DFT results

Within DFT-HSE06, Rh on the Ti site (Rh_{Ti}) in rhombohedral BaTiO3 is found to have a distance from the Rh atom to its nearest neighbour, O (charge +2) of 1.89 Å, a displacement of the Rh atom from the lattice site (charge +2) of 0.19 Å, a distance from the Rh atom to its nearest neighbour, O (charge +1) of 1.86 Å, a displacement of the Rh atom from the lattice site (charge +1) of 0.17 Å, a distance from the Rh atom to its nearest neighbour, O (charge 0) of 1.93 Å and a displacement of the Rh atom from the lattice site (charge 0) of 0.16 Å.